Simulation summary

Calculations on F2 adsorbed on the hydroxylated monoclinic HfO2 (-111) surface (2.3 terminal OH/nm² and 2.3 bridging OH/nm²) (molecularly adsorbed at 0.76 per nm²) with r²SCAN+rVV10 (remark: at best metastable, as a reacted form is lower in r2SCAN+rVV10) yield a d_min(F_ads···Hf_surf), nonbonded of 3.05 Å and a largest Δr(F–F) upon adsorption of 0.062 Å.